crystal	system	theory	remark	result
β-Si3N4(0001) surface terminated with 6.0 OH nm⁻² and 6.0 NH nm⁻²	reaction O-H* + RuCpEt(CO)2 → O-Ru(C5H5)(CO)2* + C2H6 (RuCpEt(CO)2 = dicarbonyl(cyclopentadienyl)(ethyl)ruthenium), surface cell area 1.50 nm², p = 10 Pa	transition-state theory on ωB97M-V//r²SCAN+rVV10	not checked against measurements; the slab has a lower form	Arrhenius desorption energy E_des of the gaseous product, T = 250 °C 0.20 eV; log10[k_des(product) (s⁻¹)] at 250 °C 12.1
(101) surface of α-cristobalite SiO2 at a coverage of 4.9 OCH3 nm⁻²	reaction OMe* + BuSH → SBu* + MeOH (BuSH = butanethiol), surface cell area 1.63 nm², p = 10 Pa	transition-state theory on ωB97M-V//r²SCAN+rVV10	not checked against measurements	Arrhenius desorption energy E_des of the gaseous product, T = 250 °C 0.31 eV; log10[k_des(product) (s⁻¹)] at 250 °C 12.6
TiN(111) + 1 ML O (next-layer N sites) + 1/3 ML H (on O)	reaction O-H* + TiCl4 → O-TiCl3* + HCl, surface cell area 0.93 nm², p = 10 Pa	transition-state theory on rev-vdW-DF2//r²SCAN+rVV10	not checked against measurements; a structure isn't fully relaxed	Arrhenius desorption energy E_des of the gaseous product, T = 250 °C 0.10 eV; log10[k_des(product) (s⁻¹)] at 250 °C 12.9
a-HfO2 (6.7 OH/nm²)	reaction OH* + Hacac → acac* + H2O (Hacac = acetylacetone (enol)), surface cell area 1.19 nm², p = 10 Pa	transition-state theory on optB88-vdW//r²SCAN+rVV10	not checked against measurements; one patch of a glass that a learned potential made	Arrhenius desorption energy E_des of the gaseous product, T = 250 °C 0.60 eV; log10[k_des(product) (s⁻¹)] at 250 °C 10.5
model native oxide of W: a-WO3, 4.1 OH nm⁻²	reaction Ru(tmm)(CO)3 → Ru(tmm)(CO)2* + CO (Ru(tmm)(CO)3 = tricarbonyl(trimethylenemethane)ruthenium) at a full inhibitor layer of (dimethylamino)trimethylsilane (bound by SiMe3(NMe2) + H* → SiC3H9* + C2H7N; 2.7 per nm²), less one molecule per cell,, surface cell area 1.46 nm², p = 10 Pa	transition-state theory on rev-vdW-DF2//r²SCAN+rVV10	not checked against measurements; one patch of a glass that a learned potential made; with estimated vibrations	Arrhenius desorption energy E_des of the gaseous product, T = 250 °C 0.14 eV; log10[k_des(product) (s⁻¹)] at 250 °C 12.7
clean Mo(110) surface	reaction C4H7O* + H2 → butanal + H* at a full inhibitor layer of butanal (bound by butanal → C4H7O* + ½ H2; 5.9 per nm²), surface cell area 1.54 nm², p = 10 Pa	transition-state theory on optB88-vdW//r²SCAN+rVV10	r2SCAN+rVV10 missed its lab check on layers' densities and losses; the reference surface relaxed to a lower form	Arrhenius desorption energy E_des of the gaseous product, T = 250 °C 1.68 eV; log10[k_des(product) (s⁻¹)] at 250 °C 3.1
a-Al2O3 (7.2 OH/nm²)	reaction [CH3O3S]* + MoCl5 → Cl* + [CH3O3S]MoCl4 at a full inhibitor layer of methanesulfonic acid (bound by MeSO3H + OH* → CH3SO3* + H2O; 3.6 per nm²), surface cell area 1.11 nm², p = 10 Pa	transition-state theory on rev-vdW-DF2//r²SCAN+rVV10	not checked against measurements; in the adsorbed product the ligand only bridges to the surface; one patch of a glass that a learned potential made; the slab has a lower form; with estimated vibrations	Arrhenius desorption energy E_des of the gaseous product, T = 400 °C 1.09 eV; log10[k_des(product) (s⁻¹)] at 400 °C 12.6
Cu2O(100) with 5.6 bridging OH/nm² (model of native copper oxide)	reaction O-H* + Hf(OiPr)4 → O-Hf(OiPr)3* + iPrOH (Hf(OiPr)4 = tetraisopropoxohafnium), surface cell area 1.43 nm², p = 10 Pa	transition-state theory on optB88-vdW//r²SCAN+rVV10	not checked against measurements	Arrhenius desorption energy E_des of the gaseous product, T = 250 °C 0.68 eV; log10[k_des(product) (s⁻¹)] at 250 °C 11.5
a-Ta2O5 (4.7 OH/nm²)	reaction O-H* + Mo(NMe2)4 → O-Mo(NMe2)3* + HNMe2 (with further changes of bonds; Mo(NMe2)4 = tetrakis(dimethylamido)molybdenum), surface cell area 1.27 nm², p = 10 Pa	transition-state theory on optB88-vdW//r²SCAN+rVV10	not checked against measurements; one patch of a glass that a learned potential made; other bonds change too; the path was followed in a higher electronic state; the slab has a lower form; with estimated vibrations	Arrhenius desorption energy E_des of the gaseous product, T = 250 °C 0.81 eV; log10[k_des(product) (s⁻¹)] at 250 °C 6.1
clean Ru(0001) surface	reaction C2H5S* + H2 → EtSH + H* at a full inhibitor layer of ethanethiol (bound by EtSH → C2H5S* + ½ H2; 6.3 per nm²), surface cell area 1.57 nm², p = 10 Pa	transition-state theory on r²SCAN+rVV10	this method missed its lab check on layers' densities and losses	Arrhenius desorption energy E_des of the gaseous product, T = 250 °C 0.64 eV; log10(ν_des / s⁻¹) of the gaseous product at 250 °C 18.6; log10[k_des(product) (s⁻¹)] at 250 °C 12.4